Simulation summary

When Zr on the La site (15-fold site) in LaSi in Cmcm, #63 (6.25% Zr) is calculated with DFT-PBE, the DOS within ~0.4 eV of EF is 0.697 states/eV per atom.
We ran LAK on YRu3B2 in P6/mmm, #191 and found that its DOS within ~0.4 eV of EF is 0.665 states/eV per atom.
We ran revPBE on the (100) surface of YFe2Si2 in I4/mmm (3.9 Å film) (remark: doubtful) and found that its workfunction is 4.18 eV.
We ran DFT-PBEsol on a (100)-oriented film of HfO2 (about 9 Å thick, with Zr for the outermost Hf) and found that its avg. NN distance rNN is 2.053 angstrom, its vertical distance between the top and bottom atoms is 7.265 angstrom and its distance from a substituted site to the nearest host atom in the film is 2.018 angstrom.
When Ga3Al4PAs6 in Cm, #8 is calculated with DFT (LDA) (remark: doubtful: it includes the strain energy of another functional's geometry), the E_form is -0.39 eV atom⁻¹.
When Hg on the Cd site (site 2 of 2) in ordered Cd0.5Zn0.5S in P3m1, #156 (1 in 8) is calculated with HSE06@PBE, the calculated largest Eg near the Fermi energy is 2.043 eV and the calculated ε(lowest unoccupied) − ε(highest occupied) is 2.043 eV.
We ran DFT-r2SCAN on the (11-20) surface plane of LiMoC2 in R-3m, #166 (9.2 Å film) and found that its DOS within ~0.2 eV of EF is 0.379 states/eV per atom.
We ran DFT-PBEsol on the (100) surface plane of Ga2AlPAs2 in I-4m2, #119 (5.9 Å film) and found that its ionization energy is 5.22 eV.